First-principles data

According to mBJ, wolframite InNbO4 (uniaxially strained by +0.8% along [100]) has a theoretical E_g^dir of 4.327 eV.

According to optB88-vdW, wurtzite CdSe (uniaxially strained by +1.2% along [1-100]) has a theoretical bandgap of 0.40 eV. As measured, unstrained CdSe (hexagonal, P63mc) has a band gap of 1.7 eV.

According to r2SCAN, tetragonal Co2HfSi2 [I4/mmm] has an a-axis lattice constant of 3.698 Å, a unit-cell parameter c of 9.534 Å, a theoretical density of 8.980 g cm⁻³ and an average nearest-neighbour interatomic distance of 2.346 Å.

At the HLE17 level, tetragonal Cs3TlF6 [I4/mmm] shows a median ħω of optical transitions of 14.65 eV.